First-principles data

free-standing ZrO2 slab (parent phase: tetragonal P42/nmc, orientation: (001), cation layers: 8), indexed on a 3.6 × 3.6 × 5.2 Å cell, with 2 × (O replaced by 2 F) on each face per 26 Å² cell
functional: r²SCAN+rVV10
remark: not checked against measurements; the film left that phase as it relaxed, and what it became depends on the search
average bond length d_avg of surface F coordinated to 2 metal atoms: 2.14 Å
mean QTAIM charge of surface F with 2 nearest-neighbour cations: -0.74 e

free-standing Hf0.5Zr0.5O2 slab (parent phase: tetragonal P42/nmc, orientation: (001), cation layers: 4), indexed on a 3.6 × 3.6 × 5.2 Å cell, Hf and Zr in alternate planes, with 2 × (O replaced by 2 F) on each face per 26 Å² cell
functional: r²SCAN+rVV10
remark: not checked against measurements; the film left that phase as it relaxed, and what it became depends on the search
average bond length d_avg of surface F coordinated to 2 metal atoms: 2.13 Å
mean QTAIM charge of surface F with 2 nearest-neighbour cations: -0.73 e

a free-standing (111) film of 3 cation layers cut from polar orthorhombic (Pca21) HfO2, polar axis c, with 1 × (F⁻ added on the positive face and O replaced by F on the negative face) per 45 Å² cell
functional: r²SCAN+rVV10
remark: not checked against measurements
average bond length d_avg of F coordinated to 2 metal atoms at the surface with negative polarization charge: 2.16 Å
average partial charge (Bader) of F with cation coordination number 2 at the negative polar surface: -0.78 e
average bond length d_avg of O coordinated to 2 metal atoms at the surface with negative polarization charge: 1.99 Å
average partial charge (Bader) of O with cation coordination number 2 at the negative polar surface: -1.27 e
average bond length d_avg of O coordinated to 3 metal atoms at the surface with negative polarization charge: 2.14 Å
average partial charge (Bader) of O with cation coordination number 3 at the negative polar surface: -1.33 e

unsupported (11-20) nanosheet of 10 cation layers taken from the wurtzite polymorph of ZnO (P6_3mc), with 1 × (O replaced by 2 F) on each face per 29 Å² cell
functional: r²SCAN+rVV10
remark: not checked against measurements
average bond length d_avg of surface F coordinated to 2 metal atoms: 1.97 Å
mean QTAIM charge of surface F with 2 nearest-neighbour cations: -0.76 e
average bond length d_avg of surface O coordinated to 3 metal atoms: 1.88 Å
mean QTAIM charge of surface O with 3 nearest-neighbour cations: -1.22 e